Simulation summary

| formula | symmetry | method | result |
|---|---|---|---|
| La8SiSb5 | I-4 | r2SCAN+rVV10 | NN La–Si separation 3.06 angstrom; NN La–Sb separation 3.21 angstrom |
| Ca₆Au₅P | Immm, orthorhombic | r²SCAN | D(EF) with spin-orbit interaction 0.43 per eV per atom |
| Ba₂Ti₂F₁₁ | P3₂21, trigonal | r2SCAN+U shifted to the HSE06 gap | long-wavelength refractive index 2.61; ion-clamped dielectric constant 6.80; optical constant n at 589 nm 1.52; double refraction at long wavelengths 0.704; birefringence (λ = 589 nm) 0.058; photon energy at which the direct absorption coefficient reaches 1 μm⁻¹ 0.49 eV |
| HfFe₄P₁₂ | Im3̄, cubic | r²SCAN | D(EF) with spin-orbit interaction 0.05 per eV per atom; cohesive energy with SOC 4.26 eV/atom |